Bi2Sb2SeSTe4 in P2/m | SCAN+rVV10 | alloy formation enthalpy from the P2/m parent compounds BiSbSeTe2 and BiSbSTe2: 3.289 meV per atom